DFT results

scalar-relativistic r²SCAN gives an isolated pair of neutral Ar and W atoms (lowest electronic state found) an excitation energy from the lowest to the next electron configuration found at 3 Å of 0.75 eV and an excitation energy from the lowest to the next electron configuration found at 3.25 Å of 0.72 eV.

scalar-relativistic r²SCAN predicts that a two-atom system of uncharged N and Br in free space (lowest of the calculated electronic states) has an excitation energy from the lowest to the next electron configuration found at 0.4 Å of 0.05 eV, an excitation energy from the lowest to the next electron configuration found at 0.45 Å of 0.09 eV, an excitation energy from the lowest to the next electron configuration found at 0.5 Å of 0.45 eV, an excitation energy from the lowest to the next electron configuration found at 0.6 Å of 0.14 eV and an excitation energy from the lowest to the next electron configuration found at 0.7 Å of 0.85 eV.

scalar-relativistic r²SCAN predicts that a two-atom system of uncharged Ge and Os in free space (lowest of the calculated electronic states) has an excitation energy from the lowest to the next electron configuration found at 0.35 Å of 0.28 eV, an excitation energy from the lowest to the next electron configuration found at 0.4 Å of 0.04 eV, an excitation energy from the lowest to the next electron configuration found at 0.45 Å of 0.13 eV, an excitation energy from the lowest to the next electron configuration found at 0.5 Å of 0.80 eV, an excitation energy from the lowest to the next electron configuration found at 1.2 Å of 0.62 eV and an excitation energy from the lowest to the next electron configuration found at 1.3 Å of 0.02 eV.

scalar-relativistic r²SCAN predicts that a two-atom system of uncharged Cu and Tc in free space (lowest of the calculated electronic states) has an excitation energy from the lowest to the next electron configuration found at 1.3 Å of 0.09 eV, an excitation energy from the lowest to the next electron configuration found at 1.4 Å of 0.10 eV, an excitation energy from the lowest to the next electron configuration found at 1.5 Å of 0.06 eV, an excitation energy from the lowest to the next electron configuration found at 1.6 Å of 0.16 eV, an excitation energy from the lowest to the next electron configuration found at 1.8 Å of 0.18 eV and an excitation energy from the lowest to the next electron configuration found at 2.2 Å of 0.13 eV.

scalar-relativistic r²SCAN gives an isolated pair of neutral In and Sb atoms (lowest electronic state found) an excitation energy from the lowest to the next electron configuration found at 2 Å of 0.45 eV, an excitation energy from the lowest to the next electron configuration found at 2.2 Å of 0.16 eV, an excitation energy from the lowest to the next electron configuration found at 2.4 Å of 0.61 eV and an excitation energy from the lowest to the next electron configuration found at 2.6 Å of 0.18 eV.

scalar-relativistic r²SCAN gives an isolated pair of neutral Kr and Hf atoms (lowest electronic state found) an excitation energy from the lowest to the next electron configuration found at 1.8 Å of 0.05 eV, an excitation energy from the lowest to the next electron configuration found at 2 Å of 0.04 eV, an excitation energy from the lowest to the next electron configuration found at 2.2 Å of 0.04 eV, an excitation energy from the lowest to the next electron configuration found at 2.4 Å of 0.03 eV, an excitation energy from the lowest to the next electron configuration found at 2.6 Å of 0.01 eV and an excitation energy from the lowest to the next electron configuration found at 2.8 Å of 0.04 eV.

scalar-relativistic r²SCAN predicts that a two-atom system of uncharged Cs and Os in free space (lowest of the calculated electronic states) has an excitation energy from the lowest to the next electron configuration found at 1.2 Å of 0.77 eV, an excitation energy from the lowest to the next electron configuration found at 1.4 Å of 0.81 eV, an excitation energy from the lowest to the next electron configuration found at 1.5 Å of 0.17 eV, an excitation energy from the lowest to the next electron configuration found at 1.6 Å of 0.32 eV, an excitation energy from the lowest to the next electron configuration found at 2 Å of 0.78 eV and an excitation energy from the lowest to the next electron configuration found at 2.2 Å of 0.06 eV.

scalar-relativistic r²SCAN predicts that a two-atom system of uncharged V and Se in free space (lowest of the calculated electronic states) has an excitation energy from the lowest to the next electron configuration found at 0.3 Å of 0.73 eV, an excitation energy from the lowest to the next electron configuration found at 0.35 Å of 0.95 eV, an excitation energy from the lowest to the next electron configuration found at 0.8 Å of 0.53 eV, an excitation energy from the lowest to the next electron configuration found at 0.9 Å of 0.33 eV, an excitation energy from the lowest to the next electron configuration found at 1 Å of 0.02 eV and an excitation energy from the lowest to the next electron configuration found at 1.1 Å of 0.15 eV.

scalar-relativistic r²SCAN gives an isolated pair of neutral Cr and Hg atoms (lowest electronic state found) an excitation energy from the lowest to the next electron configuration found at 1.2 Å of 0.07 eV, an excitation energy from the lowest to the next electron configuration found at 1.3 Å of 0.15 eV, an excitation energy from the lowest to the next electron configuration found at 1.4 Å of 0.71 eV, an excitation energy from the lowest to the next electron configuration found at 1.5 Å of 0.19 eV, an excitation energy from the lowest to the next electron configuration found at 1.6 Å of 0.18 eV and an excitation energy from the lowest to the next electron configuration found at 1.8 Å of 0.91 eV.

scalar-relativistic r²SCAN gives a two-atom system of uncharged Kr and Zr in free space (lowest of the calculated electronic states) an excitation energy from the lowest to the next electron configuration found at 0.3 Å of 0.43 eV, an excitation energy from the lowest to the next electron configuration found at 0.45 Å of 0.83 eV, an excitation energy from the lowest to the next electron configuration found at 0.5 Å of 0.27 eV, an excitation energy from the lowest to the next electron configuration found at 0.6 Å of 0.28 eV, an excitation energy from the lowest to the next electron configuration found at 0.7 Å of 0.46 eV and an excitation energy from the lowest to the next electron configuration found at 0.8 Å of 0.21 eV.

scalar-relativistic r²SCAN gives a two-atom system of uncharged Ti and Ni in free space (lowest of the calculated electronic states) an excitation energy from the lowest to the next electron configuration found at 1.5 Å of 0.18 eV and an excitation energy from the lowest to the next electron configuration found at 1.6 Å of 0.23 eV.

scalar-relativistic r²SCAN gives an isolated pair of neutral I and Ta atoms (lowest electronic state found) an excitation energy from the lowest to the next electron configuration found at 0.45 Å of 0.85 eV, an excitation energy from the lowest to the next electron configuration found at 0.5 Å of 0.88 eV, an excitation energy from the lowest to the next electron configuration found at 1.3 Å of 0.29 eV, an excitation energy from the lowest to the next electron configuration found at 1.4 Å of 0.29 eV, an excitation energy from the lowest to the next electron configuration found at 1.5 Å of 0.39 eV and an excitation energy from the lowest to the next electron configuration found at 1.6 Å of 0.54 eV.

scalar-relativistic r²SCAN predicts that a two-atom system of uncharged Nb and Ir in free space (lowest of the calculated electronic states) has an excitation energy from the lowest to the next electron configuration found at 0.35 Å of 0.67 eV, an excitation energy from the lowest to the next electron configuration found at 0.4 Å of 0.45 eV, an excitation energy from the lowest to the next electron configuration found at 0.45 Å of 0.52 eV, an excitation energy from the lowest to the next electron configuration found at 0.5 Å of 0.26 eV, an excitation energy from the lowest to the next electron configuration found at 0.6 Å of 0.17 eV and an excitation energy from the lowest to the next electron configuration found at 0.7 Å of 0.06 eV.

scalar-relativistic r²SCAN predicts that a two-atom system of uncharged Xe and Pt in free space (lowest of the calculated electronic states) has an excitation energy from the lowest to the next electron configuration found at 0.45 Å of 0.44 eV, an excitation energy from the lowest to the next electron configuration found at 0.5 Å of 0.03 eV, an excitation energy from the lowest to the next electron configuration found at 0.6 Å of 0.48 eV, an excitation energy from the lowest to the next electron configuration found at 0.7 Å of 0.56 eV, an excitation energy from the lowest to the next electron configuration found at 0.9 Å of 0.59 eV and an excitation energy from the lowest to the next electron configuration found at 2.4 Å of 0.85 eV.

scalar-relativistic r²SCAN predicts that a two-atom system of uncharged Y and In in free space (lowest of the calculated electronic states) has an excitation energy from the lowest to the next electron configuration found at 1.5 Å of 0.08 eV, an excitation energy from the lowest to the next electron configuration found at 1.6 Å of 0.11 eV, an excitation energy from the lowest to the next electron configuration found at 1.8 Å of 0.04 eV, an excitation energy from the lowest to the next electron configuration found at 2 Å of 0.33 eV, an excitation energy from the lowest to the next electron configuration found at 2.2 Å of 0.10 eV and an excitation energy from the lowest to the next electron configuration found at 2.4 Å of 0.17 eV.

scalar-relativistic r²SCAN gives a two-atom system of uncharged Ti and Mo in free space (lowest of the calculated electronic states) an excitation energy from the lowest to the next electron configuration found at 0.3 Å of 0.71 eV, an excitation energy from the lowest to the next electron configuration found at 0.35 Å of 0.70 eV, an excitation energy from the lowest to the next electron configuration found at 0.4 Å of 0.54 eV, an excitation energy from the lowest to the next electron configuration found at 0.45 Å of 0.20 eV, an excitation energy from the lowest to the next electron configuration found at 0.8 Å of 0.92 eV and an excitation energy from the lowest to the next electron configuration found at 1.4 Å of 0.63 eV.

scalar-relativistic r²SCAN gives a two-atom system of uncharged Ga and Tc in free space (lowest of the calculated electronic states) an excitation energy from the lowest to the next electron configuration found at 0.3 Å of 0.15 eV, an excitation energy from the lowest to the next electron configuration found at 0.35 Å of 0.11 eV, an excitation energy from the lowest to the next electron configuration found at 0.4 Å of 0.22 eV, an excitation energy from the lowest to the next electron configuration found at 0.45 Å of 0.17 eV, an excitation energy from the lowest to the next electron configuration found at 1.2 Å of 0.67 eV and an excitation energy from the lowest to the next electron configuration found at 1.3 Å of 0.28 eV.

scalar-relativistic r²SCAN predicts that an isolated pair of neutral S and Ti atoms (lowest electronic state found) has an excitation energy from the lowest to the next electron configuration found at 1.2 Å of 0.18 eV, an excitation energy from the lowest to the next electron configuration found at 1.3 Å of 0.26 eV, an excitation energy from the lowest to the next electron configuration found at 1.4 Å of 0.23 eV, an excitation energy from the lowest to the next electron configuration found at 1.5 Å of 0.36 eV, an excitation energy from the lowest to the next electron configuration found at 1.6 Å of 0.56 eV and an excitation energy from the lowest to the next electron configuration found at 1.8 Å of 0.99 eV.

scalar-relativistic r²SCAN gives a two-atom system of uncharged As and Cs in free space (lowest of the calculated electronic states) an excitation energy from the lowest to the next electron configuration found at 0.7 Å of 0.43 eV, an excitation energy from the lowest to the next electron configuration found at 2.2 Å of 0.93 eV, an excitation energy from the lowest to the next electron configuration found at 2.4 Å of 0.05 eV, an excitation energy from the lowest to the next electron configuration found at 2.6 Å of 0.61 eV and an excitation energy from the lowest to the next electron configuration found at 2.8 Å of 0.34 eV.

scalar-relativistic r²SCAN gives an isolated pair of neutral Te and La atoms (lowest electronic state found) an excitation energy from the lowest to the next electron configuration found at 0.35 Å of 0.27 eV, an excitation energy from the lowest to the next electron configuration found at 0.5 Å of 0.60 eV, an excitation energy from the lowest to the next electron configuration found at 0.8 Å of 0.64 eV, an excitation energy from the lowest to the next electron configuration found at 0.9 Å of 0.18 eV, an excitation energy from the lowest to the next electron configuration found at 1 Å of 0.91 eV and an excitation energy from the lowest to the next electron configuration found at 1.1 Å of 0.16 eV.

scalar-relativistic r²SCAN predicts that a two-atom system of uncharged P and Pb in free space (lowest of the calculated electronic states) has an excitation energy from the lowest to the next electron configuration found at 2 Å of 0.68 eV and an excitation energy from the lowest to the next electron configuration found at 2.2 Å of 0.05 eV.

scalar-relativistic r²SCAN predicts that the isolated neutral Li–Li diatomic system (lowest of the calculated electronic states) has an excitation energy from the lowest to the next electron configuration found at 1.5 Å of 0.21 eV, an excitation energy from the lowest to the next electron configuration found at 1.6 Å of 0.34 eV, an excitation energy from the lowest to the next electron configuration found at 1.8 Å of 0.59 eV, an excitation energy from the lowest to the next electron configuration found at 2 Å of 0.78 eV and an excitation energy from the lowest to the next electron configuration found at 2.2 Å of 0.91 eV.

scalar-relativistic r²SCAN gives an isolated pair of neutral H and Te atoms (lowest electronic state found) an excitation energy from the lowest to the next electron configuration found at 0.25 Å of 0.79 eV and an excitation energy from the lowest to the next electron configuration found at 0.3 Å of 0.99 eV.

scalar-relativistic r²SCAN gives a two-atom system of uncharged Si and Ar in free space (lowest of the calculated electronic states) an excitation energy from the lowest to the next electron configuration found at 0.8 Å of 0.10 eV, an excitation energy from the lowest to the next electron configuration found at 0.9 Å of 0.28 eV, an excitation energy from the lowest to the next electron configuration found at 2.6 Å of 0.88 eV and an excitation energy from the lowest to the next electron configuration found at 2.8 Å of 0.57 eV.